Simulation summary

Crystal; System; Method; Remark; Result
first transition state in the aqueous oxidation of the Si-H bond of Si(SiH3)F2-H (a cluster model of silicon) by peracetic acid; "3 further explicit waters, etchant at 1 mol/L, multistep oxidation; at this point: Si-O forms and H transfer"; B3LYP-D4/C-PCM; -; "Si–H distance to the leaving group 1.477 angstrom; magnitude of the imaginary wavenumber 423 cm-1; d(Si–O) of the forming bond 2.080 angstrom; ∠(incoming group···central atom–leaving group) 77 degrees"
second transition state in the aqueous oxidation of the Si-H bond of SiH(SiH3)2-H (a cluster model of silicon) by H2O2; "3 further explicit waters, etchant at 1 mol/L, multistep oxidation; at this point: H-O forms, Si-H breaks and O-O breaks"; B3LYP-D4/C-PCM; -; "Si–H distance to the leaving group 1.551 angstrom; magnitude of the imaginary wavenumber 558 cm-1"
RhCl3···SiH4 precursor complex on the gas-phase oxidative-addition pathway to RhH(SiH3)Cl3; multiplicity = 1; ωB97X-D3(BJ); -; "distance between the Si and H atoms whose bond is broken in the reaction 1.57 angstrom; Mayer bond order of the reaction's scissile Si–H bond 0.54; d(Rh–Si) for the bond formed by the reaction 2.78 angstrom; Mayer bond order of the Rh–Si bond formed in the reaction 0.28; d(Rh–H) for the bond formed by the reaction 1.70 angstrom; Mayer bond order of the Rh–H bond formed in the reaction 0.40"
gaseous SiH2(NEt2)2; name: bis(diethylamino)silane (BDEAS); ωB97X-D3(BJ); -; "distance between the central Si atom and a coordinating H atom 1.491 angstrom; distance between the central Si atom and a coordinating N atom 1.712 angstrom; ∠H–Si–H 111 degrees; smallest hydrogen–silicon–nitrogen angle 104 degrees; largest angle subtended at Si by H and N 113 degrees; ∠N–Si–N 113 degrees"
gas-phase oxidative addition of SiH2Cl2 to Ir(acac)(CO)2 to give IrH(SiHCl2)(acac)(CO)2; acac: acetylacetonate; ωB97X-D3(BJ); -; "separation in the product of the silicon and hydrogen atoms whose bond was cleaved 2.62 angstrom; Mayer bond index for the cleaved Si-H bond in the product 0.08; length of the newly formed Ir–Si bond in the product 2.32 angstrom; product Mayer bond order for the newly created Ir–Si bond 0.94; length of the newly formed Ir–H bond in the product 1.61 angstrom; product Mayer bond order for the newly created Ir–H bond 0.82"
second transition state in the aqueous cleavage of the Si-H bond of SiH2(SiH3)-H (a cluster model of silicon) by OH⁻; "3 further explicit waters, etchant at 1 mol/L, associative path; at this point: Si-H breaks"; B3LYP-D4/C-PCM; -; "Si–H distance to the leaving group 2.345 angstrom; magnitude of the imaginary wavenumber 121 cm-1"
gaseous SiH(NEt2)⁻; doublet, anion of: (diethylamido)hydridosilicon; ωB97X-D3(BJ); more diffuse functions might bind the anion more; "distance between the central Si atom and a coordinating H atom 1.547 angstrom; R_Si–N 1.802 angstrom; angle H-Si-N 94 degrees"
second transition state in the aqueous oxidation of the Si-H bond of Si(SiH3)2(OH)-H (a cluster model of silicon) by HO2⁻; "3 further explicit waters, etchant at 1 mol/L, multistep oxidation; at this point: H-O forms, Si-H breaks, O-O breaks and H transfer"; B3LYP-D4/C-PCM; -; "Si–H distance to the leaving group 1.625 angstrom; magnitude of the imaginary wavenumber 629 cm-1"